The initial uptake of tricarbonyl(trimethylenemethane)ruthenium after the inhibitor (dimethylamino)trimethylsilane (100 Pa; a layer with a one-molecule gap in each cell wherever it stays) on (100) face of Cu2O with 5.6 bridging OH groups per square nanometer, as a model of natively oxidized copper, against amorphous SiO2 with 4.1 OH groups per square nanometer (precursor at 10 Pa) was studied in transition-state theory on rev-vdW-DF2//r2SCAN+rVV10 (no better than guessing on published processes) (remark: this method missed its lab check on sticking probabilities; first steps on ideal surfaces, not a film's selectivity; one patch of a glass that a learned potential made; the limits are for a further step that takes 1 s or no time; the reference surface relaxed to a lower form; the slab has a lower form; this approach missed its lab check on selectivity; uptake on SiO2 is rough; uptake on oxidised Cu may be too low), where its lower limit of log10 of the uptake rate on oxidised Cu over that on SiO2 (150 °C) equals -2.0, its lower limit of log10 of the uptake rate on oxidised Cu over that on SiO2 (250 °C) equals -3.6, its upper limit of log10 of the uptake rate on oxidised Cu over that on SiO2 (150 °C) equals 5.3 and its upper limit of log10 of the uptake rate on oxidised Cu over that on SiO2 (250 °C) equals 6.4.